Calculations on Ca3SnSe4 [Pmmm] with r2SCAN+rVV10 yield a volume of 26.3 Å³/atom.
Calculations on Ca₈TiNb₆MoO₃₂ [P1, No. 1] (non-spin-polarized) with DFT-r2SCAN yield a volume of 14.0 Å³/atom.